Simulation summary

| Formula | Symmetry | Theory | Formation enthalpy [eV per atom] |
|---|---|---|---|
| tetragonal Ba₄PtBi₂ | #122 | DFT (PBE) | -0.9 |
| cubic Na₇Bi₂ | #224 | DFT (PBE) | -0.3 |